First-principles data

Au2GaAlSe4 (I-4); G0W0 with spin-orbit coupling; calculated bandgap: 0.62 eV
MoV7Ti4O28 (P1, triclinic); HSEsol; calculated bandgap: 1.29 eV
GeS (Cmcm, orthorhombic); HSE06; calculated bandgap: 0.37 eV [experiment: GeS (B16, Pnma): band gap = 1.77 eV]
Ba3Si2As4 (C2/c); HSE06; calculated bandgap: 1.36 eV
Tl2CO3 (C2/m, monoclinic); HSE06; calculated bandgap: 3.60 eV
Al2CTe (I-42d, tetragonal); r²SCANh; calculated bandgap: 1.55 eV
ordered HfSe1.5S1.5 (Pm, monoclinic); G0W0 with spin-orbit coupling; calculated bandgap: 1.56 eV
TaKO3 (Pm-3m, cubic); DD-RSH-CAM with spin-orbit coupling; calculated bandgap: 4.43 eV [experiment: band gap = 3.6 eV (perovskite)]
BeAg4Ge2S7 (Cc, monoclinic); HSE06; calculated bandgap: 2.03 eV
Ba3ScCO3F7 (Cmcm, orthorhombic); HSE06; calculated bandgap: 7.17 eV
Cu3Pd2 (R-3m, rhombohedral); r2SCAN; calculated bandgap: 0.00 eV
VMg4O5 (I4/m, tetragonal); HSE06; calculated bandgap: 3.25 eV
Rh7BiAg8S16 (Cm, monoclinic); HSEsol; calculated bandgap: 0.57 eV
ZnSnF6 (R-3); HSE06; calculated bandgap: 6.36 eV
BiGdSrBaO6 (P-1, triclinic); HSE06; calculated bandgap: 3.54 eV
TiAlLiO4 (Imma, orthorhombic); HSE06; calculated bandgap: 4.34 eV